{"formula": "Mg9Zn2O10(OH)F", "sg": "R-3m", "xc": "r2SCAN+rVV10", "volume per atom [Å³/atom]": 9.2}
{"formula": "BeInAlSiP4", "sg": "I-4", "xc": "r2SCAN", "volume per atom [Å³/atom]": 19.6}
{"formula": "CsNbTeO6", "sg": "P4_122", "xc": "r2SCAN", "volume per atom [Å³/atom]": 15.4}
{"formula": "Zr9Ga2C6", "sg": "P2/m", "xc": "r2SCAN", "volume per atom [Å³/atom]": 15.7}
{"formula": "CaMg5O6", "sg": "C2/m", "xc": "HSE06", "volume per atom [Å³/atom]": 10.1}
{"formula": "HfTi4N4", "sg": "I4/m", "xc": "r2SCAN", "volume per atom [Å³/atom]": 10.9}
{"formula": "SiTe2 (silicon ditelluride)", "sg": "I4_1/a", "xc": "r2SCAN+rVV10", "volume per atom [Å³/atom]": 40.1}
{"formula": "PmCuO2", "sg": "R-3m", "xc": "r2SCAN", "volume per atom [Å³/atom]": 16.8}
{"formula": "MoPO4", "sg": "Cmcm", "xc": "r2SCAN", "volume per atom [Å³/atom]": 11.6}
{"formula": "Ti8C3N4", "sg": "R-3m", "xc": "r2SCAN", "volume per atom [Å³/atom]": 10.4}
{"formula": "CaLaAlSi", "sg": "Amm2", "xc": "r2SCAN", "volume per atom [Å³/atom]": 26.9}
{"formula": "Hg2SiS4", "sg": "I-42m", "xc": "HSE06+D3", "volume per atom [Å³/atom]": 23.3}
{"formula": "Cr4ZrN5", "sg": "I4/m", "xc": "PBEsol", "volume per atom [Å³/atom]": 9.2}
{"formula": "V4Fe2Pt3", "sg": "I4/mmm", "xc": "r2SCAN", "volume per atom [Å³/atom]": 13.4}
{"formula": "Ga6SbIO14F2", "sg": "Imm2", "xc": "optB86b-vdW", "volume per atom [Å³/atom]": 10.7}
{"formula": "NbAg", "sg": "Cmme", "xc": "r2SCAN", "volume per atom [Å³/atom]": 17.6}
{"formula": "Ti2Mo2Tc2Al", "sg": "R-3m", "xc": "r2SCAN", "volume per atom [Å³/atom]": 15.0}
{"formula": "(H3O)2(NO2)(NO3)3", "sg": "P2_1", "xc": "r2SCAN+rVV10", "volume per atom [Å³/atom]": 10.1}
{"formula": "YZn3AlTi3O12", "sg": "R-3", "xc": "r2SCAN", "volume per atom [Å³/atom]": 10.1}
{"formula": "In4Te3Se", "sg": "P2/c", "xc": "r2SCAN+rVV10", "volume per atom [Å³/atom]": 28.4}
{"formula": "Zr3Co4Ge4", "sg": "Immm", "xc": "r2SCAN", "volume per atom [Å³/atom]": 15.0}
{"formula": "Ba8Co5Ge7O28", "sg": "P1", "xc": "r2SCAN+U", "volume per atom [Å³/atom]": 16.3}
{"formula": "TaHg2Ga", "sg": "P4/mmm", "xc": "r2SCAN", "volume per atom [Å³/atom]": 18.5}
{"formula": "Ti13Ta3N16", "sg": "Pm-3m", "xc": "r2SCAN", "volume per atom [Å³/atom]": 9.7}